First-principles data

With PBEsol ΔSCF on r2SCAN geometries, we obtain for the hydrogen interstitial neighboring a carbon-on-nitrogen substitution (H_i–C_N) in BN (space group F-43m) (charge 0, atom: B with 1 C at 1.56 Å and 3 N at 1.56 to 1.57 Å, 1.6 Å from the defect) (remark: such values missed their lab check, which had only other elements) a B 1s XPS chemical shift relative to the defect-free host of -0.89 eV. Calculations on the lithium interstitial neighboring a boron-on-silicon substitution (Li_i–B_Si) in quartz (SiO2) (space group P3221) (charge 0, atom: B with 4 O at 1.44 to 1.52 Å and 1 Li at 2.42 Å, part of the defect) with r2SCAN ΔSCF (remark: such values missed their lab check, which had only other elements) yield a B 1s BE shift referenced to the boron-on-silicon defect with charge -1 of 1.36 eV, an initial-state contribution to the B 1s core-level shift relative to substitutional B on the Si site in charge state -1 of 1.40 eV and a B 1s XPS shift due to final-state effects (referenced to boron substituting for silicon in the -1 charge state) of -0.04 eV.